Task: estimate the HISS+SOC result for a (11-20) film of MgCN$_{2}$ (thickness ~8 Å, Ba replacing the outermost Mg atoms).
Answer: electron affinity 0.58 eV